Simulation summary

* Ca$_2$Si$_3$ (Cmcm): r²SCAN magnetic moment 0.0 μ_B/atom
* TlGeSbTe$_3$ (P3m1): r²SCAN+rVV10 magnetic moment 0.0 μ_B/atom
* Mg$_{10}$Pd$_9$Au$_2$ (I4mm): r²SCAN magnetic moment 0.0 μ_B/atom
* Cu$_6$GaAl (P-6m2): r²SCAN magnetic moment 0.0 μ_B/atom
* CuAl2Te3I (Cm): HSE06+D3 magnetic moment 0.0 μ_B/atom
* gadolinium oxide chloride (R-3m): r²SCAN magnetic moment 0.0 μ_B/atom
* Rh3Ga2Ge5 (Fmm2): r²SCAN magnetic moment 0.0 μ_B/atom
* Yb$_3$Au$_2$Te$_4$ (F-43m): r²SCAN+rVV10 magnetic moment 0.0 μ_B/atom
* Pb$_4$OF$_6$ (P4$_2$/nmc): r²SCAN magnetic moment 0.0 μ_B/atom
* C15 LaOs$_2$ (Fd-3m): GGA-PBE magnetic moment 0.0 μ_B/atom
* ScBH (R-3m): r²SCAN magnetic moment 0.0 μ_B/atom
* KIr2Ge2 (I4/mmm): r²SCAN magnetic moment 0.0 μ_B/atom
* PaHfTc$_2$ (Fm-3m): r²SCAN+rVV10 magnetic moment 0.0 μ_B/atom
* ThPt$_6$B$_2$ (C2/m): r²SCAN magnetic moment 0.0 μ_B/atom
* OsIr$_2$B$_2$ (I4/mmm): r²SCAN magnetic moment 0.0 μ_B/atom
* ThNiSb (Pnma): r²SCAN magnetic moment 0.0 μ_B/atom
* PaNi$_2$Si$_2$ (I4/mmm): r²SCAN magnetic moment 0.0 μ_B/atom
* K3WP3 (Pnma): r²SCAN+rVV10 magnetic moment 0.0 μ_B/atom
* Pt3CuB (Pm-3m): r²SCAN magnetic moment 0.0 μ_B/atom
* PbF4 (I4/mmm): optB86b-vdW magnetic moment 0.0 μ_B/atom
* Li2Ba2P (R-3m): r²SCAN magnetic moment 0.0 μ_B/atom
* hexagonal close-packed rhenium: r²SCAN magnetic moment 0.0 μ_B/atom
* strontium lutetium oxide (Pnma): r²SCAN magnetic moment 0.0 μ_B/atom
* Li$_7$Mg$_2$Ga$_7$O$_{16}$ (P2/m): GGA-PBEsol magnetic moment 0.0 μ_B/atom
* La$_2$Ni$_2$Cd (P4/mbm): r²SCAN+rVV10 magnetic moment 0.0 μ_B/atom
* Cs$_2$SiSe$_3$ (C2/m): r²SCAN+rVV10 magnetic moment 0.0 μ_B/atom
* CePdSi$_3$ (I4mm): r²SCAN magnetic moment 0.2 μ_B/atom
* Ag$_2$CdCl$_4$ (Fd-3m): r²SCAN+rVV10 magnetic moment 0.0 μ_B/atom
* Lu$_2$Ni$_2$I (P6$_3$/mmc): r²SCAN+rVV10 magnetic moment 0.0 μ_B/atom
* LaIrGe (I4$_1$md): r²SCAN+rVV10 magnetic moment 0.0 μ_B/atom
* La$_2$Rh$_3$ (Cmce): r²SCAN+rVV10 magnetic moment 0.0 μ_B/atom
* Tl$_2$PdSe$_2$ (Pbam): r²SCAN+rVV10 magnetic moment 0.0 μ_B/atom